{"compound": "orthorhombic LaPrNd₂O₄Se₃", "space_group": "Amm2", "method": "r2SCAN", "nearest neighbours (La–O) [Å]": 2.33, "nearest neighbours (Nd–O) [Å]": 2.37, "nearest neighbours (Pr–O) [Å]": 2.37, "nearest neighbours (Se–Se) [Å]": 2.49}
{"compound": "orthorhombic Sr₂Ni₉Ga", "space_group": "Cmmm", "method": "r2SCAN", "nearest neighbours (Ni–Ni) [Å]": 2.42, "nearest neighbours (Ni–Ga) [Å]": 2.47, "nearest neighbours (Sr–Ni) [Å]": 2.89}
{"compound": "monoclinic KGeBS₄", "space_group": "P2₁", "method": "r2SCAN", "nearest neighbours (B–S) [Å]": 1.89, "nearest neighbours (Ge–S) [Å]": 2.20, "nearest neighbours (K–S) [Å]": 3.20}
{"compound": "orthorhombic In₂NpBr₃F₃", "space_group": "Imm2", "method": "r2SCAN", "nearest neighbours (Np–F) [Å]": 2.35, "nearest neighbours (In–F) [Å]": 2.87, "nearest neighbours (In–Br) [Å]": 3.03}
{"compound": "triclinic C₁₆H₁₂HgN₆O₄", "space_group": "P1̄", "method": "r²SCAN+rVV10", "nearest neighbours (C–H) [Å]": 1.08, "nearest neighbours (O–N) [Å]": 1.24, "nearest neighbours (C–N) [Å]": 1.31, "nearest neighbours (Hg–N) [Å]": 2.38}
{"compound": "C12H18MoN4O4", "space_group": "Cc", "method": "r²SCAN+rVV10", "nearest neighbours (H–C) [Å]": 1.08, "nearest neighbours (N–C) [Å]": 1.33, "nearest neighbours (N–N) [Å]": 1.34, "nearest neighbours (C–O) [Å]": 1.40, "nearest neighbours (Mo–O) [Å]": 1.71}
{"compound": "monoclinic NaMn₆(P₃O₁₀)(P₂O₇)₂", "space_group": "P2₁/m", "method": "r²SCAN+U", "nearest neighbours (P–O) [Å]": 1.50, "nearest neighbours (Mn–O) [Å]": 2.09, "nearest neighbours (Na–O) [Å]": 2.35}
{"compound": "tetragonal CeMg₅Ru₂", "space_group": "P4₂/ncm", "method": "r2SCAN", "nearest neighbours (Ce–Ru) [Å]": 2.26, "nearest neighbours (Mg–Ru) [Å]": 2.76}